According to PBEsol on HSE06 geometries, Hg on Si's site in beta-Si3N4 (P63/m) (charge +1, spin 3/2, about C1 symmetry) (remark: the ground state is unsure) has an integrated spin density summed over all Hg sites of 0.18 electrons, an integrated spin density summed over all N sites of 2.77 electrons and an integrated spin density summed over all Si sites of 0.04 electrons.
According to HSE06, substitutional Hg on the Si site in α-quartz SiO₂ (+1 charge state, S = 3/2, symmetry close to C1) (remark: a lower, rearranged state exists; the ground state is unsure) has an integrated spin density summed over all Hg sites of 0.09 electrons, an integrated spin density summed over all O sites of 2.93 electrons and an integrated spin density summed over all Si sites of -0.02 electrons.